Simulation summary

Q: What does DFT (r2SCAN) give for Ca₂GdRuO₆ in No. 7?
A: The Weiss constant θ is -14 K.

Q: What does DFT (r2SCAN) give for CaYNiS₃ in No. 63?
A: The main component Vzz of the EFG tensor at Ni is -9.07 ×10²¹ V/m², the ηQ(Ni) is 0.49, the Ni quadrupolar coupling magnitude is 35.5 MHz and the highest zero-field quadrupole resonance frequency of the Ni nuclei is 18.5 MHz.

Q: What does DFT (r2SCAN) give for CaLaY₂Ru in No. 123?
A: The density of electronic states at εF is 0.75 per eV per atom.

Task: estimate the DFT (r2SCAN) result for Cu₅PS₄Cl₂ in No. 38.
Answer: energy spacing of the two uppermost valence bands 0.02 eV

Task: estimate the DFT (r2SCAN) result for ScAu₈Zn₄ in No. 139.
Answer: shortest Au–Zn bond length 2.66 angstrom and shortest Sc–Au bond length 2.88 angstrom

Q: What does DFT (r2SCAN) give for MnRh₂As in No. 71?
A: The Mn magnetic moment is 3.88 Bohr magnetons and the Rh magnetic moment is 0.21 Bohr magnetons.

Task: estimate the r²SCAN+rVV10 result for Td-NbIrTe4 in Pmn21.
Answer: stiffness matrix element C44 5.3 GPa, stiffness matrix element C55 21.0 GPa and stiffness matrix element C66 39.9 GPa

Task: estimate the DFT (r2SCAN) result for CaAgZnGe₂ in No. 119 (remark: metallic, and in good metals electrons carry most of the heat).
Answer: Pugh ratio (K/G) 2.02, longitudinal sound velocity vL 4.41 km s⁻¹, transverse sound velocity 2.41 km s⁻¹, average speed of sound 2.68 km s⁻¹, Debye temperature 296 K and minimal lattice thermal conductivity (k_min) 0.70 W/m·K

Q: What does r²SCAN+rVV10 give for AgGeTe₄ in No. 11?
A: The cell volume per atom is 29.8 Å3/atom.

Task: estimate the DFT (r2SCAN) result for TbCmV₂O₈ in No. 119.
Answer: electron effective mass for density of states calculations 0.70 mₑ, effective density of states in the conduction band at room temperature 1.5e+19 cm⁻³, CB1–CB2 separation within the CBM spin channel 0.60 eV, separation between the spin-up and spin-down conduction band minima 0.10 eV, mh* 12 mₑ and valence band DOS mass 16 mₑ

Q: What does r²SCAN + spin-orbit coupling give for KInCl2 in P4/mmm?
A: The valence-band spin-splitting energy is 0.00 meV, the VB spin-splitting coefficient α is 0.00 eV Å, the magnitude of the conduction-band spin splitting is 0.00 meV and the spin-splitting parameter α of the conduction band is 0.00 eV Å.

Q: What does DFT (r2SCAN) give for TmPtSi in No. 62?
A: The shear modulus G is 70.7 GPa, the elastic modulus (E) is 183 GPa, the Poisson's ratio ν is 0.30, the density is 12.1 g/cc, the bulk modulus is 147 GPa and the universal elastic anisotropy (AU) is 0.29.